| compound | space group | case | functional | theoretical energy band gap [eV] |
|---|---|---|---|---|
| Fr<sub>3</sub>KBr<sub>4</sub> | Cmmm | uniaxial [010] strain of -3% | DD-r2SCANH | 6.60 |
| AgCN | R3m | - | DD-PBE0 | 5.01 |